Formula	Symmetry	System	Theory	Remark	Result
HfIn3N4 (hafnium indium nitride)	Pm-3m	(110)-plane biaxial strain: +0.8%	SCAN+rVV10	-	density of states N(E) averaged over approximately EF ± 0.2 eV 0.261 states/eV per atom; energy difference ΔE with respect to the unstrained lattice 0.887 meV/atom; direction-averaged in-plane stress σip (positive for tension) 2.017 GPa
Mn-Co-Al compound MnCo3Al2	P4/mmm	-	GGA-PBEsol	-	density of states N(E) averaged over approximately EF ± 0.4 eV 0.598 states/eV per atom; spin polarization near the Fermi level 58.34 %; highest spin moment of any atom 2.574 Bohr magnetons
Pb2SnBr6 (lead tin bromide)	R-3m	-	r2SCAN+rVV10	-	frequency of the lowest Γ-point optical mode (negative values denote imaginary frequencies) 15.43 1/cm
Hf2MoIn	P4/mmm	-	WC	-	frequency of the lowest Γ-point optical mode (negative values denote imaginary frequencies) 88.87 1/cm
Ag2Al	P21/m	-	N12	-	volume per atom 16.6 Å³/atom
SrSnO3	Cmcm	-	GGA-PBEsol	without LO-TO splitting	highest optical phonon frequency at Γ 654 1/cm
rhombohedral potassium niobate	-	+3% [11-20]/[1-100] shear strain	HSE06 hybrid DFT	-	computed band gap 3.70 eV
Mg2Zn2SnWO8	C2/m	-	HSE12	-	volume per atom 11.3 Å³/atom
Ti2Mo2C3 (titanium molybdenum carbide)	C2/m	(001)-plane biaxial strain: +0.75%	PET-OMat-S (machine-learned potential)	without LO-TO splitting	highest optical phonon frequency at Γ 707 1/cm
BiSbO3	Pna21	under uniaxial strain of -3% in the [100] direction	r2SCAN meta-GGA	-	volume per atom 17.5 Å³/atom
ordered In0.2Al0.8P	R3m	-	GFN1-xTB (tight binding)	-	volume per atom 22.5 Å³/atom
BeMg3SeTe2S	Cm	-	PBEsol+D3(BJ)	doubtful: it includes the strain energy of another functional's geometry	mixing energy relative to BeMg3SeTe3 and BeMg3SeS3 in the Cm structure 80.77 meV/atom